r2SCAN+SOC predicts that TiMnRh$_{2}$ [P4/mmm] (at the lattice parameters of ScMnRh$_{2}$) has a DOS near E$_{F}$ (about ±0.2 eV) of 0.237 states/eV per atom, a largest local spin magnetic moment μ$_{spin}$ of 4.020 μB and a largest magnitude of the atomic orbital moment μ$_{L}$ of 0.020 μB.
MACE-MPA-0 (machine-learned potential) gives CsRb$_{3}$Gd$_{4}$Se$_{8}$ [R$\bar{3}$m] an elastic modulus C$_{44}$ of 19.57 GPa, a ν$_{VRH}$ of 0.235, a polycrystalline P-wave velocity of 3.470 km s⁻¹, a polycrystalline transverse sound velocity of 2.041 km s⁻¹ and a Debye temperature (elastic) of 210.7 K.
EAM (force field) gives Fe$_{3}$Co$_{3}$Pt$_{2}$ [Fmmm] (biaxial ε$_{∥}$ = -2.25%, (010) plane) a V/N of 12 Å3/atom.
EAM (force field) predicts that Pt$_{2}$Al [Pnma] (biaxial ε$_{∥}$ = +1.2%, (010) plane) (remark: doubtful: it relaxed to a cell whose proportions differ from the given one's by over 8%) has an E$_{strain}$ of 2.644 meV per atom and a half-trace of the in-plane stress tensor (compression negative) of 2.267 GPa.